Simulation summary

At the scalar-relativistic CCSD(T) level, an isolated pair of neutral N and Bi atoms (lowest electronic state found, spin-unrestricted) (remark: unlike r2SCAN's) shows a twice the total spin projection (2S_z) at 0.4 Å of 0.00, a twice the total spin projection (2S_z) at 0.45 Å of 0.00 and a twice the total spin projection (2S_z) at 0.5 Å of 0.00.
According to scalar-relativistic LDA, an isolated neutral Ar–Nb atom pair (lowest-lying state found, unrestricted orbitals) (remark: unlike r2SCAN's) has a twice the total spin projection (2S_z) at 0.5 Å of 1, a twice the total spin projection (2S_z) at 1.2 Å of 3, a twice the total spin projection (2S_z) at 1.4 Å of 3, a twice the total spin projection (2S_z) at 1.5 Å of 3 and a twice the total spin projection (2S_z) at 1.6 Å of 3.
At the scalar-relativistic MP2 level, an isolated neutral Mg–P atom pair (lowest-lying state found, unrestricted orbitals) (remark: less sure, as one determinant describes the pair poorly; unlike r2SCAN's) shows a twice the total spin projection (2S_z) at 2.2 Å of 3.
According to scalar-relativistic ωB97M-V, an isolated neutral Mn–Cs atom pair (lowest-lying state found, unrestricted orbitals) (remark: unlike r2SCAN's) has a twice the total spin projection (2S_z) at 1.5 Å of 2, a twice the total spin projection (2S_z) at 1.6 Å of 2 and a twice the total spin projection (2S_z) at 3.25 Å of 6.
At the scalar-relativistic MP2 level, an isolated neutral Ti–Sr atom pair (lowest-lying state found, unrestricted orbitals) (remark: less sure, as one determinant describes the pair poorly; unlike r2SCAN's) shows a twice the total spin projection (2S_z) at 2.4 Å of 2.
At the scalar-relativistic MP2 level, an isolated neutral Cr–Ir atom pair (lowest-lying state found, unrestricted orbitals) (remark: unlike r2SCAN's) shows a twice the total spin projection (2S_z) at 0.5 Å of 1, a twice the total spin projection (2S_z) at 1.5 Å of 1, a twice the total spin projection (2S_z) at 1.6 Å of 1 and a twice the total spin projection (2S_z) at 1.8 Å of 1.
According to scalar-relativistic LDA, an isolated pair of neutral Ga and Ag atoms (lowest electronic state found, spin-unrestricted) (remark: unlike r2SCAN's) has a twice the total spin projection (2S_z) at 1.3 Å of 0.00.
According to scalar-relativistic CCSD(T), an isolated pair of neutral Li and Mn atoms (lowest electronic state found, spin-unrestricted) (remark: unlike r2SCAN's) has a twice the total spin projection (2S_z) at 2.2 Å of 6 and a twice the total spin projection (2S_z) at 2.4 Å of 6.
According to scalar-relativistic CCSD(T), an isolated pair of neutral Rb and Lu atoms (lowest electronic state found, spin-unrestricted) (remark: unlike r2SCAN's) has a twice the total spin projection (2S_z) at 0.5 Å of 0.00, a twice the total spin projection (2S_z) at 1.2 Å of 2, a twice the total spin projection (2S_z) at 1.3 Å of 2, a twice the total spin projection (2S_z) at 1.4 Å of 2 and a twice the total spin projection (2S_z) at 1.5 Å of 2.
At the scalar-relativistic r²SCAN level, an isolated neutral As–Zr atom pair (lowest-lying state found, unrestricted orbitals) shows a twice the total spin projection (2S_z) at 0.3 Å of 1, a twice the total spin projection (2S_z) at 0.35 Å of 1, a twice the total spin projection (2S_z) at 0.4 Å of 1, a twice the total spin projection (2S_z) at 0.45 Å of 1, a twice the total spin projection (2S_z) at 0.5 Å of 1 and a twice the total spin projection (2S_z) at 0.6 Å of 1.
According to scalar-relativistic r²SCAN, an isolated pair of neutral Os and Pt atoms (lowest electronic state found, spin-unrestricted) has a twice the total spin projection (2S_z) at 1 Å of 4, a twice the total spin projection (2S_z) at 1.1 Å of 2, a twice the total spin projection (2S_z) at 1.2 Å of 2, a twice the total spin projection (2S_z) at 1.3 Å of 0.00, a twice the total spin projection (2S_z) at 1.4 Å of 0.00 and a twice the total spin projection (2S_z) at 1.5 Å of 0.00.
According to scalar-relativistic PBE0, an isolated neutral Al–Nb atom pair (lowest-lying state found, unrestricted orbitals) (remark: unlike r2SCAN's) has a twice the total spin projection (2S_z) at 0.2 Å of 2.